Calculated properties

r2SCAN meta-GGA gives intermetallic LiCa$_{3}$In in Cmcm, No. 63 a ρ$_{calc}$ of 2.53 g/cm3, an energy relative to competing phases of 21 meV/atom, a cohesion energy of 2.34 eV atom⁻¹ and a N(E$_{F}$) of 0.61 per eV per atom.
r2SCAN meta-GGA predicts that intermetallic NdZnGa$_{3}$ in I$\bar{4}$m2, No. 119 has a ρ$_{calc}$ of 7.27 g/cm3, an energy relative to competing phases of 9 meV/atom and a N(E$_{F}$) of 0.25 per eV per atom.
optB86b-vdW gives magnesium aluminum germanide (MgAl$_{2}$Ge$_{2}$) in P$\bar{3}$m1, No. 164 a ρ$_{calc}$ of 3.75 g/cm3, an energy relative to competing phases of -30 meV/atom and a N(E$_{F}$) of 0.19 per eV per atom.
Experiment gives RuP4 (r (CdP4 type), P21/c) a density of 4.86 g/cm³ (298 K, X-ray density). r2SCAN meta-GGA gives RuP$_{4}$ (ruthenium tetraphosphide) in C222$_{1}$, No. 20 a ρ$_{calc}$ of 4.81 g/cm3, an energy relative to competing phases of 37 meV/atom and a cohesion energy of 4.46 eV atom⁻¹.
OFR2 gives Ti2TaMo2 in R-3m a ρ$_{calc}$ of 9.63 g/cm3 and a N(E$_{F}$) of 1.22 per eV per atom.
r2SCAN meta-GGA predicts that barium iridium oxide (BaIrO$_{4}$) in P$\bar{1}$, No. 2 has a ρ$_{calc}$ of 6.62 g/cm3, an energy relative to competing phases of 71 meV/atom and a cohesion energy of 5.00 eV atom⁻¹.
r²SCAN+rVV10 gives CsNaTiO3 in Cmcm a ρ$_{calc}$ of 4.50 g/cm3, an energy relative to competing phases of -11 meV/atom and a cohesion energy of 5.26 eV atom⁻¹.
r2SCAN meta-GGA gives Zr2Nb2C3 in C2/m a ρ$_{calc}$ of 6.95 g/cm3, an energy relative to competing phases of -7 meV/atom, a cohesion energy of 7.56 eV atom⁻¹ and a N(E$_{F}$) of 0.30 per eV per atom.